First-principles data

With PBE+U, we obtain for cesium cobalt chromium oxide (CsCoCrO$_{4}$) [Pmmn, no. 59] an a-axis length of 5.816 Å, a b of 14.03 Å and a unit cell dimension c of 5.009 Å.
With optPBE-vdW, we obtain for calcium thallium arsenide (CaTl$_{2}$As$_{2}$) [P6$_{3}$/mmc, no. 194] a DOS near E$_{F}$ (about ±0.2 eV) of 0.141 states/eV per atom.
With MACE-MPA-0 (machine-learned potential), we obtain for lead beryllium zinc selenide (Pb$_{2}$BeZnSe$_{4}$) [Pmmm, no. 47] a min. optical phonon freq. at Γ (imag. as negative) of -306.6 1/cm.
Calculations on Pb2 S1 Se3 Sn2 [P3m1, no. 156] with DFT-HSE06 yield a formation energy per atom of -0.38 eV per atom.